Computed values

| Compound | System | Functional | Remark | Adsorption energy (negative if bound) [eV] |
|---|---|---|---|---|
| Cl2 on hydroxylated monoclinic HfO2(001) with 7.6 bridging OH per nm² | molecular adsorption, coverage 0.95 nm⁻² | rev-vdW-DF2//r²SCAN+rVV10 | not checked against measurements | -0.55 |